Simulation summary

* tetragonal Tb₂Ti₂O₅S₂ (space group I4/mmm): DFT-PBE ΔHf -2.91 eV/atom
* monoclinic Mg₂Ru₅Sn₂Sb (space group Cm): DFT-r2SCAN ΔHf -0.17 eV/atom
* rhombohedral Ba₃LaAs₃ (space group R3c): DFT-r2SCAN ε∞ (r2SCAN) 9.83
* orthorhombic HfB₂O₅ (space group Pnnm): DFT-r2SCAN volume 12.1 Å3/atom
* hexagonal EuAg₅ (space group P6/mmm): DFT-r2SCAN bulk modulus B 74 GPa
* monoclinic Cs₂LaLuO₄ (space group C2/m): r2SCAN+rVV10 volume 19.2 Å3/atom
* trigonal Cs₃SbS₂F₄ (space group P3m1): r2SCAN+rVV10 volume 27.3 Å3/atom
* monoclinic TiMoCl₆ (space group C2): r2SCAN+U+rVV10 calculated density 3.04 g/cm^3, formation energy ΔEcp relative to the most competing phases 5 meV atom⁻¹
* BaSr2Ca4 (space group I4/mmm): DFT-r2SCAN calculated density 2.24 g/cm^3, cohesive energy 1.97 eV/atom
* orthorhombic MgCN₂ (space group Pnnm): DFT-r2SCAN calculated density 2.55 g/cm^3, formation energy ΔEcp relative to the most competing phases 58 meV atom⁻¹, cohesive energy 5.42 eV/atom
* tetragonal CsMnF₄ (space group P4/mbm): r2SCAN+U fit to orders width of the magnon spectrum from mapping the energies of magnetic orders onto a spin model 52 meV, Weiss constant from a fit to ordered spin states 205 K [measured: CsMnF4 (phase not stated): Curie-Weiss temperature 27 K (powder, magnetic susceptibility)]
* cubic U₂Rh₆B (space group Fm3̄m), spin polarisation off: DFT-r2SCAN calculated density 13.56 g/cm^3, cohesive energy 6.20 eV/atom, total density of states (TDOS) at EF 1.632 per eV per atom
* GaOCl (space group Pnnm): rev-vdW-DF2 magnetic moment 0.00 μ_B/atom
* monoclinic CuC₄N₃ (space group C2/c): DFT-r2SCAN clamped-ion dielectric permittivity ε(∞) 3.83
* cubic Sr₂NF (space group Fd3̄m): DD-r2SCANH with spin-orbit coupling offset of the lowest direct gap above the band gap computed with DD-r²SCANH 0.00 eV
* trigonal MnNbCl₆ (space group P312): r2SCAN+U+rVV10 calculated density 3.01 g/cm^3, formation energy ΔEcp relative to the most competing phases 42 meV atom⁻¹